clean NiAl(110), surface Ni atom (bonded to 6 Al and 3 Ni, and to S of the adsorbate; 0.2 Å below the adsorbate-free surface's top heavy atom) beside reacted SOCl2 (split into OS (on Al and Ni) and 2 × Cl (on Al and Ni)), adsorbed at an areal density of 1.08/nm² by r2SCAN ΔSCF on r2SCAN+rVV10 geometries (remark: its lab check passed, but had no case like this; other products may be lower) => Ni 2p3/2 binding energy (referenced to the Fermi level, calibrated to one measured line) 852.95 eV, Ni 2p3/2 CLS relative to the substrate component 0.07 eV, Ni 2p3/2 initial-state shift vs. the substrate line 0.12 eV, final-state (screening) contribution to the Ni 2p3/2 binding energy shift from the substrate line -0.05 eV
bare Pnma-NiSi(010) (shortest cell edge along b), surface Ni atom (bonded to H and 4 Si, and to Si of the adsorbate; 0.1 Å above the adsorbate-free surface's top heavy atom) beside reacted SiH4 (split into SiH3 (on Ni and Si) and H (on Si)), adsorbed at an areal density of 0.89/nm² by PBEsol ΔSCF on r2SCAN+rVV10 geometries (remark: its lab check passed, but had no case like this; the thin slab distorts; the surface is metastable, as it has a lower form; its calibration, in a metal, may not carry over; other products may be lower) => Ni 2p3/2 binding energy (referenced to the Fermi level, calibrated to one measured line) 853.19 eV